First-principles data

| compound | system | method | remark | result |
|---|---|---|---|---|
| methylated a-SiO2 (SiOCH model) with 2.8 Si-CH3 and 1.4 OH per nm² | reaction O-H* + HfCpCl3 → O-Hf(C5H5)Cl2* + HCl (HfCpCl3 = trichloro(cyclopentadienyl)hafnium), 1.45 nm² supercell, gas pressure 10 Pa | transition-state theory on rev-vdW-DF2//r2SCAN+rVV10 | not checked against measurements; one patch of a glass that a learned potential made; the slab may have a lower form | Arrhenius activation energy for product desorption into the gas phase at 250 °C 0.21 eV; log10 of the rate coefficient for desorption of the gaseous product in s⁻¹ at 250 °C 12.8 |
| amorphous Si3N4, surface groups: 4.3 NH2/nm² + 4.3 NH/nm² | reaction N-H* + RuCp2 → N-Ru(C5H5)* + CpH (RuCp2 = bis(cyclopentadienyl)ruthenium), 1.16 nm² supercell, gas pressure 10 Pa | transition-state theory on optB88-vdW//r2SCAN+rVV10 | not checked against measurements; its edge-sharing tetrahedra may be unusually reactive; one patch of a glass that a learned potential made; the slab has a lower form | Arrhenius activation energy for product desorption into the gas phase at 250 °C 0.79 eV; log10 of the rate coefficient for desorption of the gaseous product in s⁻¹ at 250 °C 10.8 |
| amorphous TiO2 with 4.1 OH per nm² | reaction OH* + Hacac → acac* + H2O (Hacac = acetylacetone (enol)), 1.46 nm² cell, gas at 10 Pa | transition-state theory on ωB97M-V//r2SCAN+rVV10 | not checked against measurements; one patch of a glass that a learned potential made; with estimated vibrations | Arrhenius activation energy for product desorption into the gas phase at 250 °C 1.16 eV; log10 of the rate coefficient for desorption of the gaseous product in s⁻¹ at 250 °C 5.1 |
| amorphous MoO3 with 4.1 OH/nm² (model of the native oxide on Mo) | reaction O-H* + Hf(NEtMe)4 → O-Hf(NEtMe)3* + HNEtMe (Hf(NEtMe)4 = tetrakis(ethylmethylamido)hafnium), 1.46 nm² supercell, gas pressure 10 Pa | transition-state theory on optB88-vdW//r2SCAN+rVV10 | not checked against measurements; an upper limit; one patch of a glass that a learned potential made | Arrhenius activation energy for product desorption into the gas phase at 250 °C 0.64 eV; log10 of the rate coefficient for desorption of the gaseous product in s⁻¹ at 250 °C 12.2 |
| clean Cu(111) | reaction [CH3S]* + Ru(tmm)(CO)3 → [CH3S]Ru(tmm)(CO)2* + CO (Ru(tmm)(CO)3 = tricarbonyl(trimethylenemethane)ruthenium) at a full inhibitor layer of methanethiol (bound by MeSH → CH3S* + ½ H2; 6.1 per nm²), less one molecule per cell,, 1.48 nm² supercell, gas pressure 10 Pa | transition-state theory on r2SCAN+rVV10 | not checked against measurements; the separated products may be too high; with estimated vibrations | Arrhenius activation energy for product desorption into the gas phase at 250 °C 0.99 eV; log10 of the pre-exponential factor for product desorption in s⁻¹ at 250 °C 14.0; log10 of the rate coefficient for desorption of the gaseous product in s⁻¹ at 250 °C 4.5 |
| amorphous HfO2 surface with an OH density of 6.7 nm⁻² | reaction O-H* + HfI4 → O-HfI3* + HI at a full inhibitor layer of acetylacetone (enol) (bound by Hacac + OH* → C5H7O2* + H2O; 3.3 per nm²), 1.19 nm² supercell, gas pressure 10 Pa | transition-state theory on r2SCAN+rVV10 | not checked against measurements; a surface atom is drawn up, over an unknown barrier; one patch of a glass that a learned potential made; with estimated vibrations | Arrhenius activation energy for product desorption into the gas phase at 250 °C 0.38 eV; log10 of the pre-exponential factor for product desorption in s⁻¹ at 250 °C 15.5; log10 of the rate coefficient for desorption of the gaseous product in s⁻¹ at 250 °C 11.8 |
| amorphous Al2O3 surface with an OH density of 7.2 nm⁻² | reaction O-H* + AlMe2(OiPr) → O-AlMe2* + iPrOH (AlMe2(OiPr) = isopropoxodimethylaluminium) at a full inhibitor layer of (dimethylamino)trimethylsilane (bound by SiMe3(NMe2) + H* → SiC3H9* + C2H7N; 2.7 per nm²), 1.11 nm² supercell, gas pressure 10 Pa | transition-state theory on optB88-vdW//r2SCAN+rVV10 | not checked against measurements; one patch of a glass that a learned potential made; the slab has a lower form; with estimated vibrations | Arrhenius activation energy for product desorption into the gas phase at 250 °C 0.86 eV; log10 of the rate coefficient for desorption of the gaseous product in s⁻¹ at 250 °C 9.8 |
| TiN(111) ending in a complete oxygen layer at the would-be nitrogen sites, with every third O atom bonded to H | reaction O-H* + HfCl4 → O-HfCl3* + HCl, 0.93 nm² supercell, gas pressure 10 Pa | transition-state theory on rev-vdW-DF2//r2SCAN+rVV10 | not checked against measurements; other bonds change too | Arrhenius activation energy for product desorption into the gas phase at 250 °C 0.15 eV; log10 of the rate coefficient for desorption of the gaseous product in s⁻¹ at 250 °C 12.9 |